Simulation summary

With PBE, we obtain for Ag2TaSbO6 [R-3] a formation enthalpy of -1.5 eV per atom.

Calculations on Nb4Zn3Al6Si3 [Pmm2] with PET-OMat-S (machine-learned potential) yield a formation enthalpy of -0.3 eV per atom.

Calculations on monoclinic ordered Sn0.25Si0.75O2 [P2, no. 3] with MACE-MPA-0 (machine-learned potential) yield a formation enthalpy of -2.4 eV per atom.

With PBEsol, we obtain for rock-salt PbS a formation enthalpy of -0.6 eV per atom. As measured, it has a formation enthalpy of -98.3 kJ/mol, or -0.509 eV/atom (rocksalt, 300 K).

Calculations on CaMgTi4O8 [Amm2] with MACE-MPA-0 (machine-learned potential) yield a formation enthalpy of -3.0 eV per atom.

With SevenNet-l3i5 (machine-learned potential), we obtain for trigonal Nb3Cl8 [P-3m1, no. 164] (remark: doubtful: it includes the strain energy of another functional's geometry) a formation enthalpy of -1.3 eV per atom. Experiment gives it a formation enthalpy of -1610 kJ/mol (Nb3Cl8 type).

With MACE-MPA-0 (machine-learned potential), we obtain for monoclinic ordered Ga0.75Al0.25Sb [Cm, no. 8] a formation enthalpy of -0.2 eV per atom.

With PET-MAD-S 1.6+D3(BJ) (machine-learned potential), we obtain for cubic ordered Rb2Se0.25S0.75 [Pm-3m, no. 221] a formation enthalpy of -1.3 eV per atom.

Calculations on a 2D form of tetragonal ordered FeS0.5Se0.5 [P4mm, no. 99] (number of layers: 1) with rev-vdW-DF2 yield a formation enthalpy of -0.4 eV per atom.

Calculations on a 2D form of monoclinic Mo2WNbS8 [Pm, no. 6] (number of layers: 1) with RPBE (remark: doubtful: it includes the strain energy of another functional's geometry) yield a formation enthalpy of -0.9 eV per atom.

Calculations on monoclinic SnPb3O4 [Pm, no. 6] with LDA yield a formation enthalpy of -1.3 eV per atom.

With PBEsol, we obtain for orthorhombic NiIrGe2 [Pmn21, no. 31] a formation enthalpy of -0.4 eV per atom.

With LDA, we obtain for tetragonal ordered Ta0.5Nb0.5Te4 [P422, no. 89] (remark: doubtful: it includes the strain energy of another functional's geometry) a formation enthalpy of -0.3 eV per atom.

Calculations on rhombohedral ordered Ga0.5Al0.5 [R-3m, no. 166] with rSCAN (remark: doubtful: it includes the strain energy of another functional's geometry) yield a formation enthalpy of 0.1 eV per atom.

With PBEsol, we obtain for orthorhombic CuZn4Ca [Cmmm, no. 65] a formation enthalpy of -0.2 eV per atom.

Calculations on tetragonal ordered AlP0.4As0.6 [I-4m2, no. 119] with WC (remark: doubtful: it includes the strain energy of another functional's geometry) yield a formation enthalpy of -0.5 eV per atom.